Simulation summary

| Crystal | Space group | System | Functional | Result |
|---|---|---|---|---|
| (010)-oriented orthorhombic ordered NiGe0.5Si0.5 surface | Pmc21, #26 | thickness t = 16.9 Å | DFT-PBEsol | specific surface energy 2.25 J m-2 |
| trigonal WMoS2Te2 | P3m1, #156 | chlorine atom occupying a sulfur lattice site (Cl_S) (site 4 of 4), with 25% chlorine | DFT (LDA) | computed ε(lowest unoccupied) − ε(highest occupied) 0.000 eV |